DFT results

compound & space group & theory & result \\
\hline
SrAl12Sb6Se10 & I-43m & r2SCAN+rVV10 & volume 28.3 Å³/atom \\
Rb$_2$Ir$_3$Ge$_2$As & Cmcm & r2SCAN & net magnetic moment μ 0.00 Bohr magnetons per atom \\